Computed values

[transition-state theory on r2SCAN+rVV10] Ru (0001), bare, reaction HfCpCl3 → Hf(C5H5)Cl2* + Cl* (HfCpCl3 = trichloro(cyclopentadienyl)hafnium) at a full inhibitor layer of aniline (bound by aniline → C6H6N* + ½ H2; 1.9 per nm²), 1.57 nm² cell, gas at 10 Pa (remark: not checked against measurements; an unconfirmed saddle; the inhibitors move aside, over an unknown barrier; with estimated vibrations): log10 of the prefactor of the reaction from the adsorbed state in s⁻¹ at 250 °C = 13.1, base-10 logarithm of the unimolecular rate constant from the adsorbed state in s⁻¹ at 250 °C = -5.5
[r²SCAN] a-In2O3, In atom (neighbours O at 2.03, 2.05, 2.06 and 2.12 Å; nearest metal In at 3.33 Å; 2.32 Å from the defect) at an O vacancy (charge +2; the missing O was bonded to 4 In; nearest metals In at 2.2 Å, In at 2.3 Å, In at 2.3 Å, In at 2.7 Å and In at 3.6 Å) (remark: such values missed their lab check, which had only other elements; a learned potential made the glass; includes a lasting rearrangement of the glass): ¹¹⁵In quadrupolar coupling constant C_Q = 167 MHz, EFG tensor asymmetry = 0.24
[transition-state theory on rev-vdW-DF2//r2SCAN+rVV10] α-cristobalite SiO2(101) with 4.9 single silanols per nm², reaction O-H* + SiH3(NSi2H6) → O-SiH2(NSi2H6)* + H2 (first ligand exchange), 1.63 nm² cell (remark: r2SCAN+rVV10 missed its lab check on barriers): log10 surface reaction rate constant (s⁻¹, from the adsorbed state, 300 °C) = -1.1, log10 surface reaction rate constant (s⁻¹, from the adsorbed state, 400 °C) = 0.7
[harmonic transition-state theory on RPBE//rev-vdW-DF2] CH3CH(CH3)NCH2* → CH3CH(CH3)NCH* + H* on Ni/Si-terminated NiSi(111): log10(kf/s⁻¹) at 200 °C = 7.9, log10(kf/s⁻¹) at 300 °C = 8.9, log10(kf/s⁻¹) at 400 °C = 9.6, base-10 logarithm of the per-site reverse rate constant in s⁻¹ at 300 °C and unit coverages = 7.7, log10 of the reactive sticking coefficient at 300 °C = -0.1
[rev-vdW-DF2] N_Se in free-standing puckered monolayer GeSe: favoured charge state q for EF in the middle of the gap = -1 e
[PBE0-D3(BJ)//ωB97X-D3(BJ)] gas-phase dissociation GeMe2Cl2 → GeMe2Cl + Cl (remark: not checked against measurements): D_0 = 4.23 eV
[r2SCAN-D4/SMD//B3LYP-D4] aq. reaction producing CH3COOH + Si(OH)2(NH2)(SiH3) from CH3C(O)OOH + SiH(OH)(NH2)(SiH3), undissociated molecules at 1 mol/L in pure water, no explicit solvent (remark: checked against only a few measurements): ΔG_rxn at 25 °C = -436.1 kJ mol⁻¹
[HSE06] LiIr (P-6m2, No. 187), r2SCAN structure: G/A (ballistic) across (0001) = 0.0629 ×10¹⁵ S/m², G/A (ballistic) across (10-10) = 1.14 ×10¹⁵ S/m², G/A (ballistic) across (11-20) = 1.20 ×10¹⁵ S/m², G/A (ballistic) across (10-11) = 1.01 ×10¹⁵ S/m²
[r²SCAN] aluminum-terminated CsCl-type NiAl(100) surface after adsorption of one tantalum atom per cell, 131 Å² surface cell: average interfacial Al-Ta bond length (added atoms to substrate) = 2.62 Å
[LDA] perovskite CaTiO3 with 3 La for Ca and 3 Al for Ti in 8 formula units, one quasi-random cell, stress-free, space group P1, pseudocubic axes a ≤ b ≤ c, single domain at 0 K and fixed strain (remark: the same calculation in r2SCAN+rVV10 missed its lab check; the perovskite cell's tilts and polarity may come from its cation order; the cell is polar, so this may be a frozen ferroelectric's response; r2SCAN+rVV10 overestimates undoped CaTiO3's permittivity): ΔD/(ε0 ΔE) along a between E = ±1 MV/cm = 58.3, P(1 MV/cm) − P(0) along a in the stiffer sense = 5.06 μC cm⁻², capacitive energy density at an a-axis electric field of 1 MV/cm with the stiffer polarity = 2.48 J/cm³, field-induced polarization along a at 1 MV/cm (softer sense) = 5.10 μC cm⁻², energy stored per unit volume at 1 MV/cm along a, in the more easily polarised sense = 2.49 J/cm³
[r²SCAN] amorphous indium gallium zinc oxide with an atomic ratio of In:Ga:Zn = 5:1:6, Zn atom (bonded to 4 O; 3.23 Å from the defect) at an O vacancy (charge 0; the missing O was bonded to 2 In and 1 Ga; nearest metals Ga at 1.5 Å, In at 1.8 Å, Zn at 3.2 Å, In at 3.3 Å and Zn at 3.4 Å) (remark: such values missed their lab check; a learned potential made the glass; includes a lasting rearrangement of the glass): ⁶⁷Zn quadrupole coupling constant (C_Q) = 27.0 MHz, EFG tensor asymmetry = 0.67
[r2SCAN+rVV10] Ge dangling bond with three Ge back-bonds in the near-interface region of Ge(001) covered by GeO2, 0.9 Å into the Ge from interface 1, total charge 0, reaction: Ge• + H2 → Ge-H + H (remark: one path at one site in one model; the end is hardly a minimum; not checked against measurements): ΔEFS vs. DB⁰ + H2(g) = 1.44 eV
[harmonic transition-state theory on optB88-vdW//rev-vdW-DF2] the reaction Si3H8* → SiH3SiH2* + SiH3* on Si-terminated C49-TiSi2(021) (axes a < c < b) (remark: the same calculation in rev-vdW-DF2 missed its lab check on barriers; an adsorbate has partly split; further bonds break past the saddle): log10(kf/s⁻¹) at 200 °C = 11.3, log10(kf/s⁻¹) at 300 °C = 11.6, log10(kf/s⁻¹) at 400 °C = 11.8
[LDA] Zn and Hf co-doped wurtzite GaN (16.7% and 16.7% of cation sites, respectively), (0001) film at 0% biaxial strain, one quasi-random Ga32Zn8Hf8N48 cell (remark: the same calculation in r2SCAN+rVV10 missed its lab check): in-plane optical dielectric constant (perpendicular to c) = 6.36, out-of-plane optical dielectric constant (parallel to c) = 6.58
[CCSD(T)//ωB97X-D3(BJ)] removal of one iodine atom from an isolated VI2 molecule to leave VI (remark: not checked against measurements): D_0 = 3.42 eV
[HSE06-D3(BJ)//r2SCAN+rVV10] (10-14) surface of MgCl2, reaction Mg* + 2 Cl* + en(g) → Mg vacancy + MgCl2(en)(g) (en = ethylenediamine) at a top Mg atom (originally bonded to 5 Cl), 1.56 nm² cell (remark: not checked against measurements): total reaction energy per atom removed = 1.21 eV
[HSE06] diamond cubic silicon (Fd-3m, No. 227), Sn–Si complex (Sn_Si–Si_i), net spin 1 μB at charge +1 and 0 μB at charge 0, in a metastable form at charge +1 (remark: one charge is never the lowest (negative U); it has rearranged away from the named sites; the pair isn't bound at some charges; such values missed their lab check): reorganization energy in charge state +1, from the optimized geometry of charge state 0 = 0.55 eV, reorganization energy in charge state 0, from the optimized geometry of charge state +1 = 0.23 eV
[r2SCAN + T-matrix and Boltzmann transport] wurtzite GaN (P63mc), Ge on Ga's site, charge +1, no free-carrier scattering, averaged over directions (remark: this method missed its lab check on dopants that give free carriers; the defect's scattering is probably a little low): phononic thermal conductivity at room temperature with 1 × 10¹⁷ defects per cubic centimeter = 240 W/m-K, phononic thermal conductivity at room temperature with 1 × 10¹⁸ defects per cubic centimeter = 240 W/m-K, phonon contribution to the thermal conductivity at room temperature with 1 × 10¹⁹ defects per cm³ = 237 W/m-K, lattice thermal conductivity κL (300 K, 1e20 defects/cm³) = 212 W/m-K, kL (300 K, defect conc. 1e21 cm⁻³) = 142 W/m-K
[ωB97M-V//PBE0-D3(BJ)] gas-phase reaction Al(CH3O)Cl2 → AlCl2 + CH3O (remark: not checked against measurements): 298 K enthalpy of reaction = 469.3 kJ mol⁻¹
[r2SCAN ΔSCF on r2SCAN+rVV10 geometries] fluorinated wurtzite ZnO(10-10), with 11.9 F per nm², Cl atom (bonded to 3 Zn of the surface) of reacted MoO2Cl2 (split into ClMoO2 (on F, O and Zn) and Cl (on Zn)), coverage 0.75 per nm² (remark: not checked against measurements; the surface is metastable, as it has a lower form; other products may be lower): Cl 2p3/2 BE shift (reference: Cl attached to Mo in MoO2Cl2 vapor) = -0.58 eV, Cl 2p3/2 initial-state shift vs. Mo-bound Cl in MoO2Cl2(g) = 0.79 eV, final-state component ΔE_final of the Cl 2p3/2 shift from Cl bonded to Mo in MoO2Cl2 gas = -1.37 eV
[HSE06+rVV10 on r2SCAN+rVV10 geometries] Li single atom on pristine 1H-phase MoTe2 monolayer, free-standing (remark: not checked against measurements): through-plane migration barrier across the sheet from the landing site = 1.34 eV
[r2SCAN+rVV10] ZrO2 in the tetragonal P42/nmc structure with Ca replacing 6.25% of the cations, charge-balanced by vacancies on 3.12% of the O sites, clamped to the polar phase's (111) plane at -2% biaxial strain, in its own lowest orientation, one quasi-random Zr30Ca2O62 cell (remark: the tetragonal cell is distorted, and is tetragonal only on average): effective coordination number of calcium = 6.9, mean interatomic distance from Ca to its bonded neighbors = 2.351 Å, effective coordination number of zirconium = 6.8, mean interatomic distance from Zr to its bonded neighbors = 2.148 Å, effective coordination number of oxygen = 3.5, mean interatomic distance from O to its bonded neighbors = 2.157 Å
[rev-vdW-DF2//r2SCAN+rVV10] amorphous MoO3 with 4.1 OH per nm² (a model of molybdenum's native oxide), reaction O-[C6H11]* + HfCl4 → O-HfCl3* + [C6H11]Cl at a full inhibitor layer of 3-hexyne (bound by hexyne + H* → C6H11*; 2.7 per nm²), less one molecule per cell,, 1.46 nm² cell (remark: not checked against measurements; one patch of a glass that a learned potential made): adsorbed-product state energy with respect to the isolated reactants = 0.33 eV, reaction energy from the separated reactants to the separated products = 0.82 eV
[rev-vdW-DF2//r2SCAN+rVV10] Mo (110), bare, reaction [C5H4N]* + Mo(CO)6 → [C5H4N]Mo(CO)5* + CO at a full inhibitor layer of pyridine (bound by pyridine → C5H4N* + ½ H2; 4.6 per nm²), 1.54 nm² cell (remark: not checked against measurements): adsorbed-product state energy with respect to the isolated reactants = 1.28 eV, reaction energy from the separated reactants to the separated products = 1.87 eV